BeCl2 (P-4m2, no. 115) | r2SCAN+rVV10 | calculated energy band gap: 5.82 eV